diamond cubic Si (space group Fd-3m), Au on Si's site next to interstitial Fe, charge 0, spin 3/2, about Cs symmetry, nucleus: Si with 4 Si at 2.35 to 2.41 Å and 1 Fe at 2.64 Å, 2.64 Å from the atom with the most spin
functional: PBEsol on HSE06 geometries
remark: another electronic state than HSE06's; not a gapped ground state in this method
net spin on the atom (in its Voronoi cell): 0.015 electrons

monoclinic hafnium(IV) oxide, Ba(Hf)-V(O) pair, charge -3, spin 1/2, on the O site with 3 Hf at a mean 2.08 Å, about C1 symmetry, nucleus: Hf with 7 O at 2.11 to 2.24 Å, 3.23 Å from the atom with the most spin
functional: r2SCAN on HSE06 geometries
net spin on the atom (in its Voronoi cell): 0.110 electrons

hafnium zirconate (HfZrO4) (space group Pc, #7), Al(Hf)-W(Hf) pair, polar orthorhombic phase, Hf and Zr in alternate (001) planes, charge -1, spin 1, about C1 symmetry, nucleus: W with 7 O at 1.98 to 2.31 Å, part of the defect and with the most spin
functional: DD-PBE0 on HSE06 geometries
net spin on the atom (in its Voronoi cell): 1.496 electrons

4H-SiC (space group P63mc), B on C's site next to Cl on C's site, 4H polytype, charge +1, spin 1/2, on the hexagonal site of C and the quasi-cubic site of C, about Cs symmetry, nucleus: Si with 4 C at 1.88 to 1.91 Å and 1 Si at 2.61 Å, 2.61 Å from the atom with the most spin
functional: HSE
net spin on the atom (in its Voronoi cell): 0.055 electrons
net s spin on the atom (in its PAW sphere): 0.002 electrons
net p spin on the atom (in its PAW sphere): 0.001 electrons
net d spin on the atom (in its PAW sphere): 0.015 electrons

α-Al2O3 (space group R-3c), C on Al's site next to Y on Al's site, charge +2, spin 1/2, about C1 symmetry, nucleus: Y with 6 O at 2.02 to 2.38 Å, part of the defect, 4.23 Å from the atom with the most spin
functional: HSE
net spin on the atom (in its Voronoi cell): 0.001 electrons
net p spin on the atom (in its PAW sphere): 0.003 electrons
net d spin on the atom (in its PAW sphere): 0.001 electrons
net f spin on the atom (in its PAW sphere): 0.001 electrons

monoclinic zirconium(IV) oxide, Tc(Zr), charge -3, spin 1, about C1 symmetry, nucleus: Zr with 7 O at 2.05 to 2.29 Å, 3.19 Å from the atom with the most spin
functional: r2SCAN on HSE06 geometries
remark: this charge is never the stable one; the ground state is unsure
net spin on the atom (in its Voronoi cell): 0.005 electrons

Si2N2O (space group Cmc21), Cr on Si's site, charge -2, spin 2, about C1 symmetry, nucleus: Si with 1 O at 1.65 Å and 3 N at 1.65 to 1.76 Å, 3.22 Å from the atom with the most spin
functional: PBEsol on HSE06 geometries
net spin on the atom (in its Voronoi cell): 0.013 electrons

beta-Ga2O3 (space group C2/m), Si on Ga's site next to Zn on Ga's site, charge +1, spin 1/2, on the Ga site with 4 O at a mean 1.84 Å and the Ga site with 4 O at a mean 1.84 Å, about C1 symmetry, nucleus: Ga with 4 O at 1.82 to 1.87 Å, 3.25 Å from the atom with the most spin
functional: r2SCAN on HSE06 geometries
net spin on the atom (in its Voronoi cell): -0.003 electrons

rutile titanium(IV) oxide, Co(Ti), charge +1, spin 1, about C1 symmetry, nucleus: Ti with 6 O at 1.82 to 2.17 Å, 2.17 Å from the atom with the most spin
functional: DD-PBE0 on HSE06 geometries
remark: this charge is never the stable one
net spin on the atom (in its Voronoi cell): -0.013 electrons

wurtzite aluminium nitride, Be(Al)-Li(Al) pair, charge -1, spin 1, about C1 symmetry, nucleus: Al with 4 N at 1.85 to 1.92 Å, 3.09 Å from the atom with the most spin
functional: PBEsol on HSE06 geometries
net spin on the atom (in its Voronoi cell): 0.001 electrons

hexagonal lanthanum sesquioxide, Y(La)-Zr(La) pair, charge 0, spin 1/2, about Cs symmetry, nucleus: La with 7 O at 2.34 to 2.77 Å, 6.46 Å from the atom with the most spin, mean of 2 alike
functional: HSE
remark: this charge is never the stable one
net spin on the atom (in its Voronoi cell): 0.004 electrons
net d spin on the atom (in its PAW sphere): 0.002 electrons
net f spin on the atom (in its PAW sphere): 0.001 electrons

rutile tin(IV) oxide, Al(Sn)-Ta(Sn) pair, charge +1, spin 1/2, about Cs symmetry, nucleus: Sn with 6 O at 2.01 to 2.21 Å, 2.21 Å from the atom with the most spin
functional: HSE
net spin on the atom (in its Voronoi cell): -0.006 electrons
net s spin on the atom (in its PAW sphere): -0.003 electrons
net p spin on the atom (in its PAW sphere): -0.006 electrons
net d spin on the atom (in its PAW sphere): -0.003 electrons
net f spin on the atom (in its PAW sphere): 0.001 electrons

cubic gallium monophosphide, Nb(Ga), charge +1, spin 1/2, about D2d symmetry, nucleus: P with 4 Ga at 2.35 to 2.36 Å, 5.96 Å from the atom with the most spin, mean of 8 alike
functional: r2SCAN on HSE06 geometries
net spin on the atom (in its Voronoi cell): 0.003 electrons

wurtzite gallium mononitride, Mg(Ga)-Mn(Ga) pair, charge -1, spin 2, about Cs symmetry, nucleus: Mg with 4 N at 2.03 to 2.09 Å, part of the defect, 3.13 Å from the atom with the most spin
functional: DD-PBE0 on HSE06 geometries
net spin on the atom (in its Voronoi cell): 0.001 electrons

zinc-blende GaAs (space group F-43m), Si on As's site next to Si on As's site, charge -1, spin 1/2, about C2v symmetry, nucleus: Ga with 1 Si at 2.41 Å and 3 As at 2.46 to 2.49 Å, 2.41 Å from the atom with the most spin, mean of 2 alike
functional: HSE
remark: probably depends on the cell's size
net spin on the atom (in its Voronoi cell): 0.042 electrons
net s spin on the atom (in its PAW sphere): 0.004 electrons
net p spin on the atom (in its PAW sphere): 0.034 electrons
net d spin on the atom (in its PAW sphere): 0.007 electrons

α-quartz silicon(IV) oxide, As(Si)-S(O) pair, charge 0, spin 1/2, about C1 symmetry, nucleus: Si with 4 O at 1.61 to 1.62 Å, 3.96 Å from the atom with the most spin
functional: PBEsol on HSE06 geometries
net spin on the atom (in its Voronoi cell): 0.003 electrons